Computed values

compound	symmetry	case	theory	remark	result	experimental value
GeMn2F6	P-31m	-	MACE-MPA-0 (machine-learned potential)	without LO-TO splitting	highest Γ-point phonon frequency 356 cm^-1	-
RbLiRhF6	P312	-	r2SCAN	-	largest on-site spin moment 0.657 μB	-
MgTiCdGa	Pmmm	using the MgTiZnGa cell parameters	LDA (VWN)	-	calculated VBM–CBM gap 0.00 eV	-
ordered PbS0.75Te0.25	C2/m	-	r2SCAN	-	calculated minimum direct band gap 0.830 eV	-
Mg4GaSn5	P4/mmm	+3% uniaxial strain parallel to [110]	r²SCAN+rVV10	-	R at 589 nm 73.93 %; real part of the complex refractive index at 589 nm 2.423; extinction coefficient k at 589 nm 5.046; real part of the complex refractive index at 193 nm 0.228; extinction coefficient k at 193 nm 2.107	-
ZnTiO3	Pnma	-	HSE06	-	calculated VBM–CBM gap 3.78 eV	ZnTiO3 (R-3): band gap 3.1 eV
La3AsS3	P2_1/m	-	PBEsol	-	density 4.987 g/cc; mean nearest-neighbour (NN) spacing 2.821 Å; lattice parameter a 8.047 Å; b 4.301 Å; lattice parameter c 11.51 Å; lattice angle β of the conventional cell 100.8 °	-
HfV2WO10	P4	at 7.5 GPa	r2SCAN	-	ΔV/V -11.80 %	-
CrAuTe4	P2/m	-	HSE06	-	DOS within ~0.4 eV of EF 0.199 states/eV per atom; largest on-site spin moment 3.258 μB	-
CuFeCl3I	P1	-	SevenNet-l3i5 (machine-learned potential)	not the ground state	K0 7 GPa	-
Fe6CN2	P-31m	at 20 GPa	OFR2	-	DOS within ~0.2 eV of EF 1.015 states/eV per atom; spin polarization around the Fermi energy -46.42 %; largest on-site spin moment 1.304 μB	-
Sr4CrFeO6	C2/m	-1.6% uniaxial strain along [001]	MACE-MPA-0 (machine-learned potential)	-	strain-induced change in total energy 1.356 meV atom⁻¹; axial stress under uniaxial loading (tensile positive) -1.632 GPa	-
Fe2Co	P-3m1	(0001) plane strained biaxially by +2.4%	HSE06	-	DOS within ~0.2 eV of EF 0.334 states/eV per atom; spin polarization around the Fermi energy -33.42 %; largest on-site spin moment 3.047 μB	-
CoNiAg	P3m1	-	r2SCAN	doubtful: it includes the strain energy of another functional's geometry	formation energy from the elements 0.30 eV/atom	-
Fe3Co3Ni	I4mm	(110) plane strained biaxially by -2.4%	PBEsol	-	average volume per atom 10.6 Å³/atom	-
CuCl2	-	sheet	PBEsol	-	VBM depth below vacuum 6.42 eV	-